Computed values

Crystal  Symmetry  Theory  Remark  Energy relative to the trigonal prismatic (2H) structure [meV/atom]
1T-WTe<sub>2</sub>  -  PET-MAD-S 1.6 (machine-learned potential)  doubtful: it includes the strain energy of another functional's geometry  185.5
TaSe2  Pa-3  PET-MAD-S 1.6 (machine-learned potential)  doubtful: it includes the strain energy of another functional's geometry  421.6
rhombohedral WS<sub>2</sub>  -  PET-OMat-S+D3(BJ) (machine-learned potential)  -  2.20